DFT results

HSEsol gives a trigonal ordered Mg0.5Zn0.5S0.5Se0.5(11-20) slab (P3m1) (d_slab = 6.1 Å) a VBM depth below vacuum of 6.7 eV.